Calculated properties

Crystal & Functional & Remark & Result \\
\hline
single Mo adatom on Ru(0001) with 0.25 ML Ge substituted into the top layer & transition-state theory on PBEsol & not checked against measurements; the added element's arrangement is assumed & adatom hop rate per path along the easy diffusion direction at 25 °C 150 s⁻¹; adatom hop rate per path along the easy diffusion direction at 100 °C 18000 s⁻¹; adatom hop rate per path along the easy diffusion direction at 250 °C 4.1e+06 s⁻¹; adatom hop rate per path along the easy diffusion direction at 400 °C 8.3e+07 s⁻¹ \\
single copper adatom on copper (100) with ruthenium on a quarter of the top-layer lattice sites & transition-state theory on PBEsol & not checked against measurements; the added element's arrangement is assumed & adatom hop rate per path along the easy diffusion direction at 25 °C 97 s⁻¹; adatom hop rate per path along the easy diffusion direction at 100 °C 13000 s⁻¹; adatom hop rate per path along the easy diffusion direction at 250 °C 3.4e+06 s⁻¹; adatom hop rate per path along the easy diffusion direction at 400 °C 7.4e+07 s⁻¹ \\
single molybdenum adatom on molybdenum (110) with tungsten on a quarter of the top-layer lattice sites & transition-state theory on RPBE with r2SCAN+rVV10's prefactor & not checked against measurements; the added element's arrangement is assumed & adatom hop rate per path along the easy diffusion direction at 25 °C 55 s⁻¹; adatom hop rate per path along the easy diffusion direction at 100 °C 7200 s⁻¹; adatom hop rate per path along the easy diffusion direction at 250 °C 1.9e+06 s⁻¹; adatom hop rate per path along the easy diffusion direction at 400 °C 4.1e+07 s⁻¹ \\
F (isolated adatom) on TaN (cubic phase, bare (100) surface, distorted) & transition-state theory on r2SCAN+rVV10 with rev-vdW-DF2's prefactor & this method missed its lab check on barriers; the program warned about an electronic state; the slab's magnetism may be an artefact; a soft, vacancy-free slab, unlike the real crystal & adatom hop rate per path along the easy diffusion direction at 25 °C 0.00074 s⁻¹; adatom hop rate per path along the easy diffusion direction at 100 °C 1.1 s⁻¹; adatom hop rate per path along the easy diffusion direction at 250 °C 4500 s⁻¹; adatom hop rate per path along the easy diffusion direction at 400 °C 460000 s⁻¹ \\
single Ru adatom on Co(0001) with 0.25 ML Ge substituted into the top layer & transition-state theory on RPBE & not checked against measurements; functionals disagree on its spin; the added element's arrangement is assumed & adatom hop rate per path along the easy diffusion direction at 25 °C 4.4e+08 s⁻¹; adatom hop rate per path along the easy diffusion direction at 100 °C 2.2e+09 s⁻¹; adatom hop rate per path along the easy diffusion direction at 250 °C 1.3e+10 s⁻¹; adatom hop rate per path along the easy diffusion direction at 400 °C 3.7e+10 s⁻¹ \\
single W adatom atop a coherently strained Pd monolayer on W(110) & transition-state theory on PBEsol with r2SCAN+rVV10's prefactor & not checked against measurements; the added element's arrangement is assumed & adatom hop rate per path along the easy diffusion direction at 25 °C 0.00015 s⁻¹; adatom hop rate per path along the easy diffusion direction at 100 °C 0.31 s⁻¹; adatom hop rate per path along the easy diffusion direction at 250 °C 2000 s⁻¹; adatom hop rate per path along the easy diffusion direction at 400 °C 250000 s⁻¹ \\
single Pt adatom on monolayer MoS2 & transition-state theory on rev-vdW-DF2 with r2SCAN+rVV10's prefactor & the same calculation in r2SCAN+rVV10 missed its lab check on barriers & adatom hop rate per path along the easy diffusion direction at 25 °C 430 s⁻¹; adatom hop rate per path along the easy diffusion direction at 100 °C 43000 s⁻¹; adatom hop rate per path along the easy diffusion direction at 250 °C 8.1e+06 s⁻¹; adatom hop rate per path along the easy diffusion direction at 400 °C 1.5e+08 s⁻¹ \\
single iridium adatom on iridium (111) with manganese on a quarter of the top-layer lattice sites & transition-state theory on PBEsol & not checked against measurements; the added element's arrangement is assumed & adatom hop rate per path along the easy diffusion direction at 25 °C 12000 s⁻¹; adatom hop rate per path along the easy diffusion direction at 100 °C 570000 s⁻¹; adatom hop rate per path along the easy diffusion direction at 250 °C 4.5e+07 s⁻¹; adatom hop rate per path along the easy diffusion direction at 400 °C 5e+08 s⁻¹ \\
single Mo adatom on Ta(110) with 0.25 ML Si substituted into the top layer & transition-state theory on RPBE with r2SCAN+rVV10's prefactor & not checked against measurements; the added element's arrangement is assumed & adatom hop rate per path along the easy diffusion direction at 25 °C 1.9e-14 s⁻¹; adatom hop rate per path along the easy diffusion direction at 100 °C 4e-09 s⁻¹; adatom hop rate per path along the easy diffusion direction at 250 °C 0.0047 s⁻¹; adatom hop rate per path along the easy diffusion direction at 400 °C 11 s⁻¹ \\
Cu monomer on bare RuO2(110) & transition-state theory on r2SCAN+rVV10 with rev-vdW-DF2's prefactor & this method missed its lab check on barriers; the slab's magnetism may be an artefact & adatom hop rate per path along the easy diffusion direction at 25 °C 5.1e+08 s⁻¹; adatom hop rate per path along the easy diffusion direction at 100 °C 2.8e+09 s⁻¹; adatom hop rate per path along the easy diffusion direction at 250 °C 2e+10 s⁻¹; adatom hop rate per path along the easy diffusion direction at 400 °C 6e+10 s⁻¹ \\
a single Mo adatom on bare TiN(100) & transition-state theory on r2SCAN+rVV10 & this method missed its lab check on barriers; the program warned about an electronic state; functionals disagree on its spin & adatom hop rate per path along the easy diffusion direction at 25 °C 220000 s⁻¹; adatom hop rate per path along the easy diffusion direction at 100 °C 5.2e+06 s⁻¹; adatom hop rate per path along the easy diffusion direction at 250 °C 1.9e+08 s⁻¹; adatom hop rate per path along the easy diffusion direction at 400 °C 1.4e+09 s⁻¹ \\
a single Pd adatom on Ag(111) & transition-state theory on PBEsol with r2SCAN+rVV10's prefactor & the same calculation in r2SCAN+rVV10 missed its lab check on barriers; only a scale, as the barrier is under 3 kT & adatom hop rate per path along the easy diffusion direction at 25 °C 1.8e+11 s⁻¹; adatom hop rate per path along the easy diffusion direction at 100 °C 2.9e+11 s⁻¹; adatom hop rate per path along the easy diffusion direction at 250 °C 5e+11 s⁻¹; adatom hop rate per path along the easy diffusion direction at 400 °C 6.7e+11 s⁻¹ \\
isolated Cu(ads) on biaxially strained Rh(111) (ε = −3%, compressive) & transition-state theory on r2SCAN+rVV10 with PBEsol's prefactor & not checked against measurements; the slab's magnetism may be an artefact & adatom hop rate per path along the easy diffusion direction at 25 °C 2.7e+10 s⁻¹; adatom hop rate per path along the easy diffusion direction at 100 °C 6.4e+10 s⁻¹ \\
Al self-adatom on Al(100) & transition-state theory on RPBE with r2SCAN+rVV10's prefactor & the same calculation in r2SCAN+rVV10 missed its lab check on barriers & adatom hop rate per path along the easy diffusion direction at 25 °C 1900 s⁻¹; adatom hop rate per path along the easy diffusion direction at 100 °C 160000 s⁻¹; adatom hop rate per path along the easy diffusion direction at 250 °C 2.6e+07 s⁻¹; adatom hop rate per path along the easy diffusion direction at 400 °C 4.5e+08 s⁻¹ \\